Compound  Space group  Case  Theory  Arsenic-75 quadrupolar coupling constant CQ [MHz]  net unpaired spin inside the atomic Voronoi polyhedron [electrons]
zinc-blende GaAs  F-43m  Zr on Ga's site, charge 0, spin 1/2, about D2 symmetry, nucleus: As with 4 Ga at 2.44 to 2.46 Å, 6.2 Å from the atom with the most spin, mean of 4 alike  PBEsol on HSE06 geometries  -3.82  0.003